r²SCAN predicts that ScCu2InO4 (C2/m) (+1.5% uniaxial strain along [001], other dimensions held) (remark: doubtful) has a hole mass (harmonic mean over directions) of 3.679 m_e.
GGA-PBEsol gives Sn3Si3N8 (No. 5) a hole mass (harmonic mean over directions) of 1.433 m_e.
GGA-PBEsol predicts that Zn3MgO4 (No. 156) (uniaxial strain ε = -1% along [0001]) has a hole mass (harmonic mean over directions) of 0.618 m_e, an energy relative to the unstrained cell of 0.515 meV/atom and a uniaxial stress, positive in tension of -1.270 GPa.
GGA-PBE predicts that Ta2SrLi2O7 (No. 139) (uniaxial strain ε = +1.5% along [001]) has a hole mass (harmonic mean over directions) of 1.645 m_e, an energy relative to the unstrained cell of 0.555 meV/atom and a uniaxial stress, positive in tension of 1.266 GPa.